* LiVC2O6 in R-3: DFT-HSE06 formation energy per atom -1.95 eV per atom